First-principles data

compound; space group; case; theory; remark; result
Os(0001) on WO3(−101) (monoclinic tungsten trioxide structure); -; -; r²SCAN+rVV10; this method failed a lab check: a work of adhesion's change between two substrates; "work of separation W_sep 0.830 J/m2; metal–substrate work of adhesion Wa (not exceeding 2σ_metal) 0.827 J/m2; contact angle θ 141 deg"
Ta2AlC(0001) on top of AlN(11-20), coincidence cell 3; -; -; r²SCAN+rVV10; -; "closest atomic contact across the interface 2.21 angstrom; potential step due to the interface dipole 1.80 eV"
Ga0.375Al0.625N/GaN interface, (0001) orientation, at the in-plane lattice constant of Ga0.375Al0.625N; -; -; HSE06 + SOC; this method failed a lab check: barrier for holes; valence band step from GaN to Ga0.375Al0.625N -0.557 eV
Au(111) on top of Li3Sb(110), coincidence cell 3; -; -; r²SCAN+rVV10; this method failed a lab check: work of separation; work of separation W_sep 1.68 J/m2
NaSi2N3; P3_1; -; r²SCAN; -; enthalpy of formation -1.18 eV per atom
LuTaO4(010) on a LuNbO4(010) substrate; -; -; r²SCAN+rVV10 with HSE06 band edges; -; "valence band step from LuNbO4 to LuTaO4 0.0147 eV; conduction band step from LuNbO4 to LuTaO4 0.519 eV"
KCl(100) on top of NaMgAs(001); -; -; r²SCAN+rVV10; -; "work of separation W_sep 0.537 J/m2; closest atomic contact across the interface 2.67 angstrom; potential step due to the interface dipole 0.0990 eV"
BaSnO3(100) on top of LaP(100); -; -; r²SCAN+rVV10; -; "work of separation W_sep 2.92 J/m2; closest atomic contact across the interface 2.48 angstrom; potential step due to the interface dipole 0.139 eV"
tetragonal BaTiO3(100) on a Ba3P2O8(0001) substrate; -; -; r²SCAN+rVV10 with HSE06 band edges; -; "valence band step from Ba3P2O8 to BaTiO3 0.928 eV; conduction band step from Ba3P2O8 to BaTiO3 -2.85 eV"
Li2Se(111) on a cubic CuI(111)B substrate, coincidence cell 3; -; -; r²SCAN+rVV10 with HSE06 band edges; -; "valence band step from CuI to Li2Se -0.261 eV; conduction band step from CuI to Li2Se 0.860 eV"
AlAs(110) on a Gd2Ti2O7(110) substrate; -; -; r²SCAN+rVV10 with HSE06 band edges; 4f levels left out; "valence band step from Gd2Ti2O7 to AlAs 1.86 eV; conduction band step from Gd2Ti2O7 to AlAs -0.649 eV"
TiO2(112) (I4_1/amd) on a Bi2OS2(001) substrate; -; -; r²SCAN+rVV10 with HSE06 band edges; -; "valence band step from Bi2OS2 to TiO2 -2.18 eV; conduction band step from Bi2OS2 to TiO2 0.474 eV"
Cr5B6 (chromium boride); Cmmm; (111) surface, spin-restricted; PBEsol; -; electron work function 5.12 eV
SrF2(111) on top of trigonal La2O3(0001), coincidence cell 3; -; -; r²SCAN+rVV10; -; "work of separation W_sep 0.455 J/m2; closest atomic contact across the interface 2.38 angstrom; potential step due to the interface dipole -0.227 eV"
CaO(100) on top of SiO2(100) (P4_12_12), coincidence cell 2; -; -; r²SCAN+rVV10; -; closest atomic contact across the interface 1.63 angstrom
NaCl(110) on a SnS(100) substrate; -; -; r²SCAN+rVV10 with HSE06 band edges; -; "valence band step from SnS to NaCl -2.76 eV; conduction band step from SnS to NaCl 2.70 eV"